{"formula": "IrCoZn6", "sg": "Pmm2", "xc": "r²SCAN+rVV10", "DOS within ~0.2 eV of EF [states/eV per atom]": 0.427}
{"formula": "CoFe5", "sg": "Amm2", "case": "+2.4% uniaxial strain parallel to [100]", "xc": "PBEsol", "remark": "doubtful", "DOS within ~0.2 eV of EF [states/eV per atom]": 1.170, "spin polarization near the Fermi level [%]": 5.97, "largest on-site spin moment [μB]": 1.076, "total energy per atom referenced to zero strain [meV/atom]": 8.196, "axial stress under uniaxial loading (tensile positive) [GPa]": 10.76}
{"formula": "YZnSn2", "sg": "P4/nmm", "xc": "vdW-DF2", "DOS within ~0.2 eV of EF [states/eV per atom]": 0.416}
{"formula": "Sc3AsSeS", "sg": "Imm2", "case": "(001) plane strained biaxially by -1.5%, remaining dimensions unchanged", "xc": "PBEsol", "DOS within ~0.2 eV of EF [states/eV per atom]": 0.425, "total energy per atom referenced to zero strain [meV/atom]": 6.220, "average in-plane stress (tensile positive) [GPa]": -3.711}
{"formula": "Bi2O2Te", "sg": "I4/mmm", "xc": "LDA+SOC", "DOS within ~0.2 eV of EF [states/eV per atom]": 0.071}
{"formula": "TiMoReS6", "sg": "P3m1", "case": "pressurized to 2 GPa", "xc": "rVV10", "DOS within ~0.2 eV of EF [states/eV per atom]": 0.442, "spin polarization near the Fermi level [%]": 34.18, "largest on-site spin moment [μB]": 0.339}
{"formula": "indium monotelluride-II", "case": "+1% uniaxial strain parallel to [110]", "xc": "PBEsol", "DOS within ~0.2 eV of EF [states/eV per atom]": 0.463, "mean magnitude of the group velocity on the Fermi surface [10⁵ m/s]": 10.06, "total energy per atom referenced to zero strain [meV/atom]": 0.389, "axial stress under uniaxial loading (tensile positive) [GPa]": 0.419}
{"formula": "ScOs2", "sg": "Fd-3m", "case": "on the lattice of NpOs2", "xc": "PBEsol", "DOS within ~0.2 eV of EF [states/eV per atom]": 1.042, "Hill-averaged shear modulus GH [GPa]": 37.47, "E_Hill [GPa]": 105.8, "c11 [GPa]": 216.2, "c12 [GPa]": 191.1, "c44 [GPa]": 74.85}